First-principles data

Compound & Symmetry & Case & Method & γ_surf [J/m2] \\
\hline
simmonsite Na2LiAlF6(0 0 1) surface & - & terminated by a half-occupied layer of Na, with F beneath & r2SCAN & 0.62 \\
ErIrGe2(1 0 0) surface & Immm & ErIrGe2-terminated, with ErIrGe2 beneath & r2SCAN & 1.55 \\
Cu2HgSiTe2Se2(0 1 0) surface & Fmm2 & terminated by a half-occupied layer of Cu, with Te beneath & r2SCAN+rVV10 & 0.62 \\
Sr4NiO6(10-11) surface & R-3c & terminated by a half-occupied layer of Ni, with O beneath & r2SCAN+U & 1.37 \\
La6SbP2Se3(0 0 1) surface & C2/m & terminated by a half-occupied layer of Sb, with La beneath & r2SCAN+rVV10 & 1.23 \\
Sr3Pt2O6 & C2/c & (010) surface, ending in half a plane of Pt over PtO4 & r2SCAN & 1.51 \\
ordered Ga0.5Al0.5P(0 0 1) surface & P-4m2 & terminated by a half-occupied layer of Ga, with P beneath & r2SCAN & 1.21 \\
Ca10Al6Ge9 & R-3m & (01-12) surface, ending in Al over Ge & r2SCAN & 0.91 \\
CsGaTe2(1 1 -1) surface & C2/c & Cs-terminated, with Te and Cs2Te2 beneath & r2SCAN+rVV10 & 0.38 \\
Ti3Si(1 0 0) surface & P4_2/n & Ti-terminated, with Si and Ti beneath & r2SCAN & 2.08 \\
NbGe2 & P6222 & (0001) surface, ending in NbGe2 over NbGe2 & r2SCAN & 1.87 \\
C8H6Br2CdN4(0 0 1) surface & Cmcm & Br-terminated, with CdC8N4H6 beneath & r2SCAN+rVV10 & 0.23 \\
URh2Ge2 & I4/mmm & (001) surface, ending in half a plane of U over Ge & r2SCAN & 1.31 \\
La3YO6(14-50) surface & R-3 & O-terminated, with LaO beneath & r2SCAN & 1.20 \\
Pd2US4(0 0 1) surface & I4_1/a & terminated by a half-occupied layer of Pd, with 2 S beneath & r2SCAN & 1.09 \\
Sc4Pd3Cu & P4/mmm & (100) surface, ending in half a plane of Sc over Pd3Cu & r2SCAN & 1.82 \\